DFT results

Calculations on a 2D form of tin disulfide with DFT-PBEsol yield a mean in-plane Young's modulus of the sheet of 70.22 N/m.